Calculated properties

As2 Co1 Lu1 Ni1 in P4/nmm by SOGGA => theoretical band gap 0.0 eV
ordered Ti<sub>0.5</sub>Zr<sub>0.5</sub>SSe in P-3m1 by rVV10 => theoretical band gap 0.0 eV